## free-standing (011) slab of antipolar orthorhombic (Pbca) HfO2 with 3 cation layers, indexed with a = 10.0 Å, b = 5.2 Å, c = 5.0 Å, no adsorbates
r2SCAN+rVV10 results
remark: not checked against measurements; the film left that phase as it relaxed, and what it became depends on the search
avg. bond length of surface O (CN = 2): 1.97 angstrom
mean Bader charge q_B of μ_2-O at the surface: -1.24 e
avg. bond length of surface O (CN = 3): 2.13 angstrom
mean Bader charge q_B of μ_3-O at the surface: -1.32 e

## free-standing (100) slab of monoclinic (P21/c) Hf0.5Zr0.5O2 with 6 cation layers, Hf and Zr planes interleaved one by one, top and bottom faces each gaining 1 O as peroxide per 27 Å² cell
r2SCAN+rVV10 results
remark: not checked against measurements
average M–O_2c bond length at the higher-vacuum-level surface: 1.95 angstrom
mean Bader charge on O atoms coordinated to 2 cations on the higher-vacuum-level face: -1.18 e
average M–O_4c bond length at the higher-vacuum-level surface: 2.22 angstrom
mean Bader charge on O atoms coordinated to 4 cations on the higher-vacuum-level face: -1.37 e
mean bond length of peroxide O bound to 1 cation (at the face with the higher vacuum level): 1.98 Å
mean Bader charge of peroxide O bound to 1 cation (at the face with the higher vacuum level): -0.55 e

## a free-standing (010) film of 6 cation layers cut from monoclinic (P21/c) ZrO2, in-plane lattice relaxed, with areas as cut, bare
r2SCAN+rVV10 results
remark: not checked against measurements
avg. bond length of surface O (CN = 2): 1.98 angstrom
mean Bader charge q_B of μ_2-O at the surface: -1.24 e
avg. bond length of surface O (CN = 4): 2.23 angstrom
mean Bader charge q_B of μ_4-O at the surface: -1.38 e